At the WC level, AuCo2Cu2In in P3m1 (under 16 GPa pressure) shows a density of states within about 0.2 eV of the Fermi level of 0.959 states/eV per atom, a spin polarisation near the Fermi level of -52.06 % and a largest spin moment on one atom of 0.927 μB.